O-precovered Mo(110) (θ = 0.5 ML, threefold hollows, 2×1 structure), tetrakis(ethylmethylamido)hafnium adsorbed, 1.12 nm² surface unit cell by optB88-vdW//r2SCAN+rVV10 (remark: not checked against measurements; crowded by its periodic images) -> energy of molecular adsorption, with negative values meaning bound -2.68 eV
clean Cu(111), RuO4 adsorbed on a full inhibitor layer of octylphosphonic acid (bound by OctPO3H2 → PC8H18O3* + ½ H2; 5.4 per nm²), 1.48 nm² surface unit cell by r2SCAN+rVV10 (remark: not checked against measurements) -> energy of molecular adsorption, with negative values meaning bound -0.50 eV
pristine amorphous HfO₂, tetrakis(tert-butoxo)hafnium adsorbed, 1.19 nm² surface unit cell by r2SCAN+rVV10 (remark: crowded by its periodic images; one patch of a glass that a learned potential made) -> energy of molecular adsorption, with negative values meaning bound -3.72 eV
amorphous Al2O3 with 7.2 OH per nm², MoOF4 adsorbed on a full inhibitor layer of bis(dimethylamino)dimethylsilane (bound by SiMe2(NMe2)2 + H* → SiC4H12N* + C2H7N; 1.8 per nm²), less one molecule per cell,, 1.11 nm² cell by HSE06-D3(BJ)//r2SCAN+rVV10 (remark: not checked against measurements; includes a rearrangement of the surface; one patch of a glass that a learned potential made; the slab has a lower form) -> energy of molecular adsorption, with negative values meaning bound -1.58 eV